Relaxed structures from a DFT study of PF3 adsorbed on Si-terminated MnP-type RhSi(011) (axes b < a < c) precovered with 12.6 Si per nm²

They can include metastable forms and reference structures, such as a clean host or a free molecule. Learned potentials proposed many of the starting structures, and made any amorphous part.

A slab (F3PRh48Si68), relaxed in rev-vdW-DF2 with the first 48 atoms held:
120
Lattice="13.2151 0 0 -5.5688 11.9845 0 0 0 25" pbc="T T F"
Si 12.645 1.027 6
Si 5.431 1.414 6
Si 7.949 4.023 6
Si 0.735 4.41 6
Si 3.253 7.019 6
Si 9.255 7.406 6
Si -1.443 10.016 6
Si 4.559 10.403 6
Rh 10.353 0.718 6.726
Rh 1.421 2.201 6.726
Rh 5.657 3.714 6.726
Rh 9.94 5.197 6.726
Rh 0.961 6.71 6.726
Rh 5.244 8.194 6.726
Rh -3.735 9.707 6.726
Rh 0.548 11.19 6.726
Rh 3.475 0.243 6.992
Rh 7.711 1.756 6.992
Rh -1.221 3.239 6.992
Rh 3.015 4.752 6.992
Rh 7.298 6.235 6.992
Rh -1.681 7.748 6.992
Rh 2.602 9.231 6.992
Rh 6.838 10.744 6.992
Si 3.701 2.543 7.718
Si 9.702 2.93 7.718
Si -0.995 5.539 7.718
Si 5.006 5.926 7.718
Si 7.524 8.535 7.718
Si 0.31 8.922 7.718
Si 2.828 11.531 7.718
Si -4.386 11.918 7.718
Si 0.161 2.173 8.795
Si 6.162 2.559 8.795
Si 8.68 5.169 8.795
Si 1.466 5.556 8.795
Si 3.984 8.165 8.795
Si -3.23 8.552 8.795
Si -0.712 11.161 8.795
Si 5.289 11.548 8.795
Rh 6.848 0.35 9.521
Rh 11.084 1.863 9.521
Rh 2.152 3.346 9.521
Rh 6.388 4.859 9.521
Rh -2.544 6.343 9.521
Rh 1.692 7.856 9.521
Rh 5.975 9.339 9.521
Rh -3.004 10.852 9.521
Rh 4.215 1.403 9.786
Rh 8.453 2.929 9.816
Rh -0.475 4.399 9.803
Rh 3.766 5.91 9.828
Rh 8.053 7.402 9.797
Rh -0.951 8.909 9.781
Rh 3.344 10.39 9.767
Rh 7.591 11.937 9.762
Si 8.246 9.723 10.45
Si 9.101 0.704 10.542
Si 1.941 1.088 10.519
Si 4.448 3.692 10.53
Si 10.453 4.089 10.489
Si -0.289 6.712 10.506
Si 5.797 7.045 10.514
Si 1.066 10.071 10.462
Si 5.623 0.399 11.58
Si 11.618 0.806 11.577
Si 0.944 3.397 11.599
Si 9.44 6.376 11.627
Si 2.236 6.746 11.562
Si 4.752 9.389 11.551
Si -2.479 9.759 11.601
Si 6.941 3.817 11.66
Rh 6.768 10.615 12.222
Rh 2.479 9.068 12.317
Rh 3.327 0.11 12.381
Rh 7.627 1.558 12.411
Rh -1.367 3.061 12.392
Rh -1.78 7.544 12.393
Rh -0.222 10.061 12.445
Rh 2.913 4.567 12.458
Rh 7.162 6.144 12.458
Rh 8.748 8.572 12.5
Rh 0.684 1.131 12.643
Rh 4.983 2.586 12.612
Rh 9.201 4.069 12.553
Rh 0.264 5.575 12.588
Rh 4.493 7.07 12.595
Rh 4.099 11.535 12.647
Si 1.703 11.281 13.249
Si 5.247 4.84 13.324
Si -2.068 5.337 13.338
Si 0.536 7.933 13.288
Si 6.434 8.405 13.272
Si -4.159 10.851 13.278
Si 9.969 1.828 13.37
Si 2.659 2.35 13.357
Si -0.53 2.219 14.429
Si 1.882 5.519 14.411
Si 2.965 7.788 14.4
Si 5.615 10.417 14.389
Si 6.467 1.425 14.551
Si -1.939 11.195 14.618
Si -2.078 7.731 14.845
Si 3.265 10.112 14.77
Si 7.374 11.901 14.849
Si 8.97 4.873 14.854
Si 4.112 1.487 15.027
Si 8.509 2.574 15.025
Si -0.251 4.508 14.954
Si 5.098 6.438 15.026
Si 7.497 6.726 14.952
Si 8.953 8.579 14.995
Si -0.352 9.463 15.017
Si 1.342 11.164 15.779
Si -2.183 5.587 15.899
Si -4.001 10.751 15.864
P 3.382 5.23 16.515
F 2.577 3.926 17.005
F 2.674 6.302 17.449
F 4.619 4.894 17.495

A slab (F3PRh48Si68), relaxed in rev-vdW-DF2 with the first 48 atoms held:
120
Lattice="13.2151 0 0 -5.5688 11.9845 0 0 0 25" pbc="T T F"
Si 12.645 1.027 6
Si 5.431 1.414 6
Si 7.949 4.023 6
Si 0.735 4.41 6
Si 3.253 7.019 6
Si 9.255 7.406 6
Si -1.443 10.016 6
Si 4.559 10.403 6
Rh 10.353 0.718 6.726
Rh 1.421 2.201 6.726
Rh 5.657 3.714 6.726
Rh 9.94 5.197 6.726
Rh 0.961 6.71 6.726
Rh 5.244 8.194 6.726
Rh -3.735 9.707 6.726
Rh 0.548 11.19 6.726
Rh 3.475 0.243 6.992
Rh 7.711 1.756 6.992
Rh -1.221 3.239 6.992
Rh 3.015 4.752 6.992
Rh 7.298 6.235 6.992
Rh -1.681 7.748 6.992
Rh 2.602 9.231 6.992
Rh 6.838 10.744 6.992
Si 3.701 2.543 7.718
Si 9.702 2.93 7.718
Si -0.995 5.539 7.718
Si 5.006 5.926 7.718
Si 7.524 8.535 7.718
Si 0.31 8.922 7.718
Si 2.828 11.531 7.718
Si -4.386 11.918 7.718
Si 0.161 2.173 8.795
Si 6.162 2.559 8.795
Si 8.68 5.169 8.795
Si 1.466 5.556 8.795
Si 3.984 8.165 8.795
Si -3.23 8.552 8.795
Si -0.712 11.161 8.795
Si 5.289 11.548 8.795
Rh 6.848 0.35 9.521
Rh 11.084 1.863 9.521
Rh 2.152 3.346 9.521
Rh 6.388 4.859 9.521
Rh -2.544 6.343 9.521
Rh 1.692 7.856 9.521
Rh 5.975 9.339 9.521
Rh -3.004 10.852 9.521
Rh 4.214 1.402 9.787
Rh 8.453 2.929 9.818
Rh -0.473 4.404 9.805
Rh 3.764 5.914 9.822
Rh 8.057 7.402 9.79
Rh -0.949 8.913 9.787
Rh 3.342 10.388 9.77
Rh 7.591 11.933 9.764
Si 9.101 0.704 10.537
Si 1.942 1.083 10.515
Si 4.447 3.689 10.531
Si 10.451 4.091 10.49
Si -0.291 6.72 10.508
Si 5.807 7.052 10.496
Si 8.249 9.717 10.465
Si 1.073 10.064 10.477
Si 4.744 9.385 11.547
Si 5.62 0.393 11.581
Si 11.616 0.799 11.572
Si 0.946 3.39 11.598
Si 9.443 6.375 11.63
Si 2.238 6.762 11.57
Si -2.487 9.752 11.605
Si 6.939 3.807 11.662
Rh 6.766 10.616 12.235
Rh 3.321 0.099 12.38
Rh 7.625 1.555 12.408
Rh -1.371 3.053 12.379
Rh 2.918 4.562 12.45
Rh 7.157 6.12 12.433
Rh -1.779 7.548 12.407
Rh 2.486 9.076 12.369
Rh 4.488 7.059 12.545
Rh 8.734 8.562 12.531
Rh -0.227 10.057 12.455
Rh 0.683 1.127 12.635
Rh 4.982 2.582 12.622
Rh 9.205 4.066 12.559
Rh 0.261 5.561 12.577
Rh 4.098 11.539 12.638
Si 2.656 2.345 13.34
Si 5.227 4.843 13.33
Si -2.057 5.331 13.339
Si 0.54 7.924 13.294
Si 6.396 8.404 13.26
Si -4.159 10.85 13.288
Si 1.703 11.284 13.251
Si 9.971 1.824 13.366
Si -0.529 2.221 14.418
Si 1.872 5.537 14.38
Si 5.591 10.422 14.391
Si 3.077 7.695 14.478
Si 6.487 1.438 14.554
Si -1.941 11.244 14.645
Si 3.248 10.062 14.745
Si 7.361 11.898 14.845
Si 9.034 4.876 14.867
Si 7.63 6.781 14.859
Si -1.999 7.751 14.873
Si 4.133 1.534 15.032
Si 8.535 2.583 15.034
Si -0.208 4.5 14.96
Si 5.229 6.492 14.998
Si 9.052 8.627 15.004
Si -0.332 9.521 15.015
Si 1.374 11.165 15.792
Si -2.122 5.593 15.907
Si -3.995 10.793 15.886
P 3.296 4.217 16.852
F 2.165 3.258 17.448
F 2.911 5.51 17.714
F 4.503 3.741 17.787

A slab (F3PRh48Si68), relaxed in rev-vdW-DF2 with the first 48 atoms held:
120
Lattice="13.2151 0 0 -5.5688 11.9845 0 0 0 25" pbc="T T F"
Si 12.645 1.027 6
Si 5.431 1.414 6
Si 7.949 4.023 6
Si 0.735 4.41 6
Si 3.253 7.019 6
Si 9.255 7.406 6
Si -1.443 10.016 6
Si 4.559 10.403 6
Rh 10.353 0.718 6.726
Rh 1.421 2.201 6.726
Rh 5.657 3.714 6.726
Rh 9.94 5.197 6.726
Rh 0.961 6.71 6.726
Rh 5.244 8.194 6.726
Rh -3.735 9.707 6.726
Rh 0.548 11.19 6.726
Rh 3.475 0.243 6.992
Rh 7.711 1.756 6.992
Rh -1.221 3.239 6.992
Rh 3.015 4.752 6.992
Rh 7.298 6.235 6.992
Rh -1.681 7.748 6.992
Rh 2.602 9.231 6.992
Rh 6.838 10.744 6.992
Si 3.701 2.543 7.718
Si 9.702 2.93 7.718
Si -0.995 5.539 7.718
Si 5.006 5.926 7.718
Si 7.524 8.535 7.718
Si 0.31 8.922 7.718
Si 2.828 11.531 7.718
Si -4.386 11.918 7.718
Si 0.161 2.173 8.795
Si 6.162 2.559 8.795
Si 8.68 5.169 8.795
Si 1.466 5.556 8.795
Si 3.984 8.165 8.795
Si -3.23 8.552 8.795
Si -0.712 11.161 8.795
Si 5.289 11.548 8.795
Rh 6.848 0.35 9.521
Rh 11.084 1.863 9.521
Rh 2.152 3.346 9.521
Rh 6.388 4.859 9.521
Rh -2.544 6.343 9.521
Rh 1.692 7.856 9.521
Rh 5.975 9.339 9.521
Rh -3.004 10.852 9.521
Rh 4.214 1.402 9.787
Rh 8.453 2.929 9.818
Rh -0.473 4.404 9.805
Rh 3.764 5.914 9.823
Rh 8.057 7.402 9.79
Rh -0.949 8.913 9.787
Rh 3.342 10.388 9.77
Rh 7.591 11.933 9.764
Si 9.101 0.704 10.537
Si 1.941 1.083 10.516
Si 4.447 3.689 10.531
Si 10.452 4.09 10.491
Si -0.291 6.72 10.507
Si 5.807 7.052 10.495
Si 8.25 9.717 10.465
Si 1.073 10.065 10.478
Si 4.744 9.385 11.546
Si 5.62 0.393 11.581
Si 11.616 0.799 11.572
Si 0.946 3.39 11.598
Si 9.443 6.375 11.631
Si 2.238 6.762 11.57
Si -2.487 9.752 11.606
Si 6.939 3.807 11.662
Rh 6.766 10.614 12.232
Rh 3.321 0.098 12.381
Rh 7.624 1.555 12.408
Rh -1.37 3.053 12.38
Rh 2.917 4.562 12.45
Rh 7.156 6.119 12.432
Rh -1.779 7.548 12.408
Rh 2.486 9.076 12.369
Rh 4.489 7.059 12.545
Rh 8.734 8.561 12.532
Rh -0.227 10.057 12.455
Rh 0.683 1.126 12.637
Rh 4.982 2.582 12.622
Rh 9.204 4.066 12.559
Rh 0.261 5.561 12.576
Rh 4.098 11.539 12.638
Si 2.656 2.345 13.342
Si 5.228 4.843 13.33
Si -2.057 5.331 13.339
Si 0.54 7.924 13.294
Si 6.395 8.405 13.26
Si -4.159 10.85 13.289
Si 1.704 11.284 13.252
Si 9.971 1.824 13.366
Si -0.527 2.223 14.419
Si 1.871 5.539 14.379
Si 5.591 10.425 14.39
Si 3.077 7.697 14.478
Si 6.486 1.438 14.554
Si -1.941 11.246 14.646
Si 3.249 10.063 14.746
Si 7.362 11.9 14.847
Si 9.035 4.877 14.868
Si 7.631 6.782 14.856
Si -1.998 7.753 14.874
Si 4.133 1.535 15.037
Si 8.534 2.584 15.032
Si -0.207 4.501 14.961
Si 5.231 6.493 14.997
Si 9.052 8.628 15.004
Si -0.332 9.522 15.015
Si 1.374 11.166 15.792
Si -2.121 5.595 15.907
Si -3.995 10.794 15.887
P 3.293 4.242 16.862
F 2.164 3.284 17.462
F 2.905 5.537 17.718
F 4.5 3.77 17.798

A slab (F3PRh48Si68), relaxed in rev-vdW-DF2 with the first 48 atoms held:
120
Lattice="13.2151 0 0 -5.5688 11.9845 0 0 0 25" pbc="T T F"
Si 12.645 1.027 6
Si 5.431 1.414 6
Si 7.949 4.023 6
Si 0.735 4.41 6
Si 3.253 7.019 6
Si 9.255 7.406 6
Si -1.443 10.016 6
Si 4.559 10.403 6
Rh 10.353 0.718 6.726
Rh 1.421 2.201 6.726
Rh 5.657 3.714 6.726
Rh 9.94 5.197 6.726
Rh 0.961 6.71 6.726
Rh 5.244 8.194 6.726
Rh -3.735 9.707 6.726
Rh 0.548 11.19 6.726
Rh 3.475 0.243 6.992
Rh 7.711 1.756 6.992
Rh -1.221 3.239 6.992
Rh 3.015 4.752 6.992
Rh 7.298 6.235 6.992
Rh -1.681 7.748 6.992
Rh 2.602 9.231 6.992
Rh 6.838 10.744 6.992
Si 3.701 2.543 7.718
Si 9.702 2.93 7.718
Si -0.995 5.539 7.718
Si 5.006 5.926 7.718
Si 7.524 8.535 7.718
Si 0.31 8.922 7.718
Si 2.828 11.531 7.718
Si -4.386 11.918 7.718
Si 0.161 2.173 8.795
Si 6.162 2.559 8.795
Si 8.68 5.169 8.795
Si 1.466 5.556 8.795
Si 3.984 8.165 8.795
Si -3.23 8.552 8.795
Si -0.712 11.161 8.795
Si 5.289 11.548 8.795
Rh 6.848 0.35 9.521
Rh 11.084 1.863 9.521
Rh 2.152 3.346 9.521
Rh 6.388 4.859 9.521
Rh -2.544 6.343 9.521
Rh 1.692 7.856 9.521
Rh 5.975 9.339 9.521
Rh -3.004 10.852 9.521
Rh 4.214 1.4 9.786
Rh 8.452 2.928 9.816
Rh -0.473 4.405 9.8
Rh 3.762 5.915 9.815
Rh 8.056 7.401 9.789
Rh -0.949 8.911 9.787
Rh 3.343 10.39 9.767
Rh 7.59 11.931 9.762
Si 9.1 0.704 10.541
Si 1.941 1.081 10.517
Si 4.447 3.688 10.528
Si 10.45 4.093 10.486
Si -0.29 6.717 10.517
Si 5.805 7.053 10.5
Si 8.249 9.716 10.465
Si 1.072 10.065 10.476
Si 4.744 9.383 11.547
Si 5.619 0.391 11.582
Si 11.618 0.795 11.569
Si 0.944 3.388 11.598
Si 9.441 6.373 11.631
Si 2.236 6.762 11.572
Si -2.487 9.749 11.604
Si 6.936 3.807 11.664
Rh 6.767 10.614 12.235
Rh 3.32 0.099 12.383
Rh 7.625 1.557 12.411
Rh -1.37 3.058 12.358
Rh 2.915 4.551 12.427
Rh 7.152 6.116 12.441
Rh -1.78 7.545 12.408
Rh 2.484 9.085 12.351
Rh 4.482 7.058 12.544
Rh 8.732 8.556 12.529
Rh -0.23 10.052 12.455
Rh 0.681 1.126 12.636
Rh 4.981 2.582 12.615
Rh 9.202 4.066 12.554
Rh 0.271 5.564 12.592
Rh 4.101 11.544 12.645
Si 1.701 11.286 13.243
Si 2.659 2.341 13.347
Si 5.213 4.841 13.338
Si -2.055 5.328 13.336
Si 0.551 7.918 13.301
Si 6.391 8.396 13.258
Si -4.156 10.844 13.282
Si 9.98 1.827 13.368
Si -0.564 2.212 14.409
Si 1.903 5.495 14.402
Si 5.59 10.406 14.391
Si 3.061 7.693 14.468
Si 6.463 1.43 14.553
Si -1.94 11.242 14.644
Si 3.241 10.057 14.726
Si 7.359 11.886 14.821
Si 9.02 4.885 14.861
Si 7.604 6.782 14.869
Si -2.004 7.739 14.876
Si 8.505 2.595 14.994
Si -0.21 4.484 14.956
Si 5.19 6.468 15.024
Si 9.046 8.616 15.001
Si -0.34 9.513 15.013
Si 4.111 1.536 15.06
Si 1.37 11.156 15.782
Si -2.129 5.576 15.899
Si -4.002 10.786 15.875
P 10.255 0.72 17.379
F 11.16 2.006 17.672
F 9.048 1.106 18.346
F 5.433 11.706 18.379

A slab (F3PRh48Si68), relaxed in rev-vdW-DF2 with the first 48 atoms held:
120
Lattice="13.2151 0 0 -5.5688 11.9845 0 0 0 25" pbc="T T F"
Si 12.645 1.027 6
Si 5.431 1.414 6
Si 7.949 4.023 6
Si 0.735 4.41 6
Si 3.253 7.019 6
Si 9.255 7.406 6
Si -1.443 10.016 6
Si 4.559 10.403 6
Rh 10.353 0.718 6.726
Rh 1.421 2.201 6.726
Rh 5.657 3.714 6.726
Rh 9.94 5.197 6.726
Rh 0.961 6.71 6.726
Rh 5.244 8.194 6.726
Rh -3.735 9.707 6.726
Rh 0.548 11.19 6.726
Rh 3.475 0.243 6.992
Rh 7.711 1.756 6.992
Rh -1.221 3.239 6.992
Rh 3.015 4.752 6.992
Rh 7.298 6.235 6.992
Rh -1.681 7.748 6.992
Rh 2.602 9.231 6.992
Rh 6.838 10.744 6.992
Si 3.701 2.543 7.718
Si 9.702 2.93 7.718
Si -0.995 5.539 7.718
Si 5.006 5.926 7.718
Si 7.524 8.535 7.718
Si 0.31 8.922 7.718
Si 2.828 11.531 7.718
Si -4.386 11.918 7.718
Si 0.161 2.173 8.795
Si 6.162 2.559 8.795
Si 8.68 5.169 8.795
Si 1.466 5.556 8.795
Si 3.984 8.165 8.795
Si -3.23 8.552 8.795
Si -0.712 11.161 8.795
Si 5.289 11.548 8.795
Rh 6.848 0.35 9.521
Rh 11.084 1.863 9.521
Rh 2.152 3.346 9.521
Rh 6.388 4.859 9.521
Rh -2.544 6.343 9.521
Rh 1.692 7.856 9.521
Rh 5.975 9.339 9.521
Rh -3.004 10.852 9.521
Rh 4.213 1.401 9.787
Rh 8.453 2.929 9.814
Rh -0.474 4.404 9.803
Rh 3.762 5.915 9.814
Rh 8.056 7.401 9.79
Rh -0.95 8.911 9.787
Rh 3.343 10.39 9.766
Rh 7.59 11.931 9.762
Si 9.103 0.705 10.534
Si 1.94 1.082 10.517
Si 4.447 3.688 10.53
Si 10.451 4.091 10.49
Si -0.29 6.717 10.517
Si 5.805 7.052 10.498
Si 8.249 9.716 10.465
Si 1.071 10.065 10.475
Si 4.744 9.383 11.545
Si 5.615 0.389 11.58
Si 11.618 0.798 11.572
Si 0.943 3.387 11.6
Si 9.442 6.373 11.632
Si 2.235 6.761 11.571
Si -2.488 9.747 11.604
Si 6.937 3.807 11.664
Rh 6.766 10.613 12.232
Rh 2.484 9.085 12.349
Rh 3.317 0.094 12.376
Rh 7.625 1.554 12.396
Rh -1.37 3.056 12.374
Rh 2.917 4.551 12.427
Rh 7.153 6.115 12.439
Rh -1.779 7.544 12.41
Rh 4.483 7.062 12.54
Rh 8.731 8.556 12.53
Rh -0.23 10.053 12.455
Rh 0.681 1.124 12.636
Rh 4.982 2.58 12.624
Rh 9.202 4.065 12.558
Rh 0.272 5.564 12.592
Rh 4.099 11.542 12.634
Si 1.702 11.286 13.243
Si 2.661 2.338 13.35
Si 5.213 4.846 13.338
Si -2.055 5.328 13.339
Si 0.552 7.919 13.301
Si 6.39 8.401 13.26
Si -4.159 10.845 13.285
Si 9.972 1.824 13.367
Si -0.541 2.215 14.418
Si 1.909 5.499 14.402
Si 5.588 10.42 14.386
Si 6.469 1.433 14.534
Si 3.051 7.705 14.463
Si -1.937 11.246 14.639
Si 3.243 10.067 14.732
Si 7.361 11.891 14.839
Si 9.021 4.878 14.864
Si 7.611 6.782 14.865
Si -1.999 7.742 14.878
Si 8.518 2.581 15.015
Si -0.204 4.491 14.956
Si 5.191 6.497 15.005
Si 9.051 8.616 15.001
Si -0.338 9.517 15.013
Si 4.117 1.538 15.066
Si 1.37 11.168 15.784
Si -2.127 5.579 15.899
Si -3.994 10.786 15.877
P 5.725 3.793 17.343
F 4.255 4.175 17.834
F 6.509 4.923 18.164
F 5.98 2.595 18.365
